[DFT-r2SCAN] Cu3 Pd1 Sm4 (Pmm2, orthorhombic) (remark: 4f moments left out): net moment = 0.00 μB per atom
[DFT-PBEsol] NiAs-type ScTe (P63/mmc), (10-10) surface: work function = 3.75 eV
[RPBE] As1 Ta1 (I4_1md, tetragonal), slab: large: adsorption energy of O by RPBE = -0.78 eV
[r²SCAN+rVV10] MnAlCl6 (P1): density = 2.71 g/cm³, energy above competing phases = 10 meV/atom, cohesive energy = 3.51 eV/atom
[DFT-HSE06] Na1 S2 Sc1 (R-3m, rhombohedral): theoretical band gap = 2.73 eV
[DFT-PBEsol] Pd6B (C2/c), (13-3) surface: surface energy = 1.81 J/m²
[DFT-r2SCAN] Co1 La1 Nd2 (Pnma, orthorhombic) (remark: 4f moments left out): net moment = 0.09 μB per atom
[DFT-HSE06] Ag1 S2 Y1 (R3m, rhombohedral): net moment = 0.00 μB per atom
[r²SCAN+rVV10] Rh2VTe2 (Pbam): volume = 20.1 Å³ per atom
[DFT-r2SCAN] As2 Ni1 Zr3 (Pnma, orthorhombic), (201) surface plane, no spin: work function = 3.51 eV
[DFT-HSE06] Bi1 Sb1 Te3 (R3m, rhombohedral): theoretical least direct gap = 0.43 eV
[DFT-HSE06] stannite-type CuZn2GaSe4: theoretical band gap = 1.80 eV
[DFT-r2SCAN] Ti3CdC2 MAX phase, (0001) surface plane: surface energy = 1.57 J/m²
[RPBE] Al1 Si1 Zr4 (I422, tetragonal) (remark: −0.49 eV and +0.17 eV on other faces): adsorption energy of NH less that of NH2 by RPBE = -0.40 eV
[DFT-r2SCAN] C3 Si1 Zr4 (P6_3/mmc, hexagonal), (10-10) surface plane: adsorption energy of H by r2SCAN = -0.77 eV, adsorption energy of Cl by r2SCAN = -2.88 eV, adsorption energy of H less that of Cl by r2SCAN = 2.12 eV
[r²SCAN+rVV10] Se4 Ta1 Zr1 (P2/m, monoclinic): theoretical band gap = 0.00 eV
[DFT-r2SCAN] Mo1 N1 Nb1 (P4/nmm, tetragonal), (001) surface plane: surface energy = 1.36 J/m²
[DFT-r2SCAN] Ir2 P2 Pm1 (P4/nmm, tetragonal): shear modulus = 88 GPa, Young's modulus = 230 GPa
[DFT-PBEsol] W3Mo (Fm-3m): net moment = 0.00 μB per atom
[DFT-r2SCAN] Al12 Fe7 (P-1, triclinic), (100) surface plane: adsorption energy of O by r2SCAN = -1.389 eV
[optB86b-vdW] Pd2 Se3 (Pmmn, orthorhombic): theoretical band gap = 0.00 eV
[DFT-r2SCAN] Aurivillius-phase CaBi2Nb2O9, (110) surface plane: ionization potential = 6.38 eV
[r²SCANh] Ba8 O48 Sn1 Sr8 Ti15 (Imm2, orthorhombic): theoretical band gap with spin-orbit coupling = 3.15 eV, density = 5.69 g/cm³, energy above competing phases = 13 meV/atom
[DFT-r2SCAN] Ru1 Y2 (I4/mcm, tetragonal), (211) surface plane: work function = 2.69 eV
[DFT-r2SCAN] Bi2 Cl6 Cs3 F3 (P-3m1, trigonal), (10-11) surface plane: surface energy = 0.13 J/m²
[DFT-r2SCAN] Dy3Rh2Ga9 (Immm): density = 8.96 g/cm³, energy above competing phases = 22 meV/atom, states at Fermi level = 0.30 per eV per atom
[r²SCAN+rVV10] TiS3 (P21/m): energy of formation = -1.17 eV per atom
[DFT-r2SCAN] S2 Sc4 Se3 (C2/m, monoclinic), (31-2) surface plane: work function = 3.42 eV
[DFT-r2SCAN] Pd4 Si1 Zn1 (Pmc2_1, orthorhombic): shear modulus = 46 GPa, Young's modulus = 126 GPa
[the study of doping limits (r²SCAN, against HSE06's band edges)] Ag1 Ga1 O2 (Pna2_1, orthorhombic): n-type doping limit below the conduction-band bottom = -0.391 eV
[DFT-r2SCAN] Al1 Co1 Ni2 Si5 (C2/c, monoclinic), (310) surface plane, no spin: surface energy = 1.57 J/m²
[the study of adsorption in HSE06 (starting from r²SCAN's structures)] Cu1 Sb2 Y1 (P4/nmm, tetragonal), (112) surface plane: adsorption energy of H by HSE06 = -0.13 eV